{"formula": "gaseous ZnMe(nBu)", "case": "name: butyl(methyl)zinc", "xc": "binary-encounter-Bethe (BEB) theory on G0W0 levels//ωB97X-D3(BJ)", "remark": "not checked against measurements", "total electron-impact ionization cross section at 70 eV [Å²]": 18.2, "total electron-impact ionization cross section at 100 eV [Å²]": 17.9, "total electron-impact ionization cross section at 200 eV [Å²]": 14.5, "total electron-impact ionization cross section at 500 eV [Å²]": 8.87, "total electron-impact ionization cross section at 1000 eV [Å²]": 5.52}
{"formula": "4H-SiC", "sg": "P63mc", "case": "C on Si's site next to vanadium (V, which isn't a vacancy) on Si's site, 4H polytype, charge 0, spin 1/2, on the quasi-cubic site of Si and the quasi-cubic site of Si, about C1 symmetry, nucleus: C with 3 Si at 1.87 to 1.88 Å and 1 V at 1.99 Å, 1.99 Å from the atom with the most spin", "xc": "r2SCAN on HSE06 geometries", "remark": "in a test radical the isotropic part was over 25% off the all-electron value", "isotropic ¹³C hyperfine coupling a [MHz]": -15.9, "axial ¹³C hyperfine coupling b (A∥ = a + 2b) [MHz]": 1.09}
{"formula": "Co(CO)3(NO) adsorbed on Co/Si-terminated CoSi(100) precovered with 2.6 N(CH3)2 per nm²", "case": "1.17 nm² cell", "xc": "rev-vdW-DF2", "remark": "a pose with a barely broken bond is lower; an adsorbed state may be short-lived; it may split as it lands", "shortest bond from adsorbate Co to surface Si [Å]": 2.33, "shortest bond from adsorbate Co to surface Co [Å]": 2.68, "shortest bond from adsorbate C to surface Co [Å]": 1.80, "shortest bond from adsorbate N to surface Co [Å]": 1.87, "shortest bond from adsorbate O to surface Si [Å]": 1.78, "longest Co-C bond length within the adsorbate [Å]": 2.16}
{"formula": "tungsten on the hafnium site near the a-HfO2/1L-WSe2 interface", "case": "within a-HfO2, 2.7 Å beyond interface 1, first shell of 7 O", "xc": "HISS", "remark": "one site in one model; one charge is only metastable; the glass itself may hold the carrier; includes a wider rearrangement of the stack; not converged with the cell's size; the same calculation in HSE06 missed its lab check", "transition level above valence band of monolayer WSe2 (-1/-2) [eV]": 2.56}
{"formula": "dissociation of adsorbed Al(C2H5)3 into adsorbed Al(C2H5)2 and C2H5 on the Al/Sc-terminated Al3Sc(111) surface bearing 6.9 Cl atoms per nm²", "case": "slab area 1.16 × 10⁻¹⁴ cm² per cell", "xc": "harmonic transition-state theory on r2SCAN+rVV10//rev-vdW-DF2", "remark": "the same calculation in rev-vdW-DF2 missed its lab check on clean surfaces' barriers; the layer rearranges into a higher form than its reference, and a lower one may exist; may be too fast, as any rise to the separated fragments isn't counted", "log10 of the forward rate constant in s⁻¹ (200 °C)": 7.4, "log10 of the forward rate constant in s⁻¹ (300 °C)": 7.9, "log10 of the forward rate constant in s⁻¹ (400 °C)": 8.3}
{"formula": "Ga3AlP4", "sg": "P-43m", "case": "Rh on Ga's site, an ordered alloy", "xc": "DFT (r2SCAN)", "remark": "the spin is unsure; a lower state may be missing", "unpaired electrons (charge +1)": 1, "local moment on the Rh atom (charge +1, in its PAW sphere) [μB]": 0.37}
{"formula": "hydroxylated (101) face of α-cristobalite SiO2 with 4.9 OH nm⁻² present as single silanols", "case": "band of the antisymmetric C-H stretch of CH3 bonded to N (2 modes per cell) at the reacting site after the step O-HfCl3* + Me2NNH2 → O-HfCl2(NHNMe2)* + HCl (earlier: HfCl4 binds at O-H and loses Cl as HCl), computational cell 1.6 nm² in area", "xc": "DFT (PBEsol)", "remark": "not checked against measurements; the product may have lower forms; rough, from few k-points", "infrared intensity (per cell, summed over both in-plane directions) [km/mol]": 3.0}
{"formula": "amorphous Ga-Zn oxide (Ga:Zn = 1:2)", "case": "O atom (bonded to 1 Ga and 2 Zn; 2.54 Å from the defect) at an O vacancy holding two H (charge 0; as two H on metals; the missing O was bonded to 1 Ga and 3 Zn; nearest metals Ga at 1.7 Å, Zn at 2.2 Å, Zn at 2.4 Å, Zn at 2.5 Å and Zn at 3.3 Å)", "xc": "DFT (r2SCAN)", "remark": "such values missed their lab check; a learned potential made the glass; includes a lasting rearrangement of the glass", "quadrupole coupling C_Q of ¹⁷O [MHz]": 4.74, "field-gradient asymmetry η": 0.46}
{"formula": "β-Ga2O3", "sg": "C2/m", "case": "Hf on Ga's site next to a vacancy of Ga, on the Ga site with 4 O neighbours at a mean 1.84 Å and the Ga site with 4 O neighbours at a mean 1.84 Å, net spin 2 μB at charge +2 and 1 μB at charge +1", "xc": "r2SCAN + one-dimensional multiphonon theory with HSE06 coupling", "remark": "the spin is unsure; one charge is never the lowest (negative U); the pair isn't bound at some charges; one vibration describes it poorly; from an extrapolated curve; other routes probably dominate; such values missed their lab check badly, and real capture can be far faster", "direct multiphonon capture cross-section at 300 K (electron capture at charge +2) [cm²]": 6.5e-17}
{"formula": "amorphous In-Ga oxide (In:Ga = 2:1)", "case": "In atom (bonded to 5 O; 3.11 Å from the defect) at interstitial H (charge -1; as a hydroxyl; nearest metals In at 2.8 Å, In at 2.9 Å, Ga at 2.9 Å, In at 3.0 Å and In at 3.1 Å)", "xc": "HSE06 on r2SCAN geometries", "remark": "such values missed their lab check, which had only other elements; a learned potential made the glass; metals trap two of the electrons, and in HSE06 such forms are almost never as stable as charge +1; includes a lasting rearrangement of the glass", "quadrupole coupling C_Q of ¹¹⁵In [MHz]": 348}
{"formula": "SiO2 on Si0.5Ge0.5(001) strained to Si", "case": "Si dangling bond (backed by two Si and one Ge, a centre of the Pb family) near the interface, 0.9 Å into the Si0.5Ge0.5 from interface 1, total charge 0, reaction: Si• + H2O → Si-OH + H", "xc": "DFT (r2SCAN)", "remark": "one path at one site in one model; the bonds that change differ from those named; the released atom ends up bonded, not free; may include a change elsewhere in the stack; the reactants have a lower arrangement; only H's modes are counted; not checked against measurements", "zero-point correction to the forward barrier (with hydrogen) [eV]": -0.189, "zero-point correction to the forward barrier (with deuterium) [eV]": -0.134, "zero-point correction to the reverse barrier (with hydrogen) [eV]": -0.091, "zero-point correction to the reverse barrier (with deuterium) [eV]": -0.065, "zero-point correction to the reaction energy (with hydrogen) [eV]": -0.098, "zero-point correction to the reaction energy (with deuterium) [eV]": -0.069}
{"formula": "amorphous InGaZnO_x (In/Ga/Zn molar ratio 1/1/4)", "case": "O vacancy holding one H (charge 0; as H on metal; the missing O was bonded to 1 In and 2 Zn; nearest metals Zn at 1.6 Å, In at 2.1 Å, In at 2.5 Å, Ga at 3.0 Å and Zn at 3.0 Å)", "xc": "hybrid DFT (HSE06)", "remark": "not checked against measurements; a learned potential made the glass; a separate and much higher structure than the next lower charge's", "energy relative to the mean of the two neighbouring charge states (positive if this form is never stable) [eV]": 2.13}